DFT (r2SCAN) predicts that BaBi₆O₄(PO₄)₄(001) surface in P-1, no. 2 (top layer Bi, then O) has an azimuthally averaged tensile surface stress of 0.0 N/m.

DFT (r2SCAN) gives TiCoP(210) surface in Pnma, no. 62 (top layer P, then Ti) an azimuthally averaged tensile surface stress of 2.5 N/m.

DFT (r2SCAN) predicts that Ba₃Rh(CN)₃(11-20) surface in P6₃/m, no. 176 (top layer N (out of BaN), then Ba, CN, Ba (out of BaN) and BaCN) has an azimuthally averaged tensile surface stress of 0.6 N/m.

DFT (r2SCAN) gives the (010) surface of Ba3Te4O11 in P-1 (ending in Ba over O) an azimuthally averaged tensile surface stress of -0.2 N/m.